First-principles data

compound; symmetry; system; functional; remark; highest-frequency Γ mode without LO–TO splitting [cm-1]
BST50 (BaSrTi2O6); P4mm, No. 99; on the lattice of SrPbTi2O6; PBEsol; without LO-TO splitting; 783
yttrium orthoaluminate (YAlO3); R-3c, No. 167; +2.25% biaxial strain in the (0001) plane; SevenNet-0+D3(BJ) (machine-learned potential); without LO-TO splitting; 721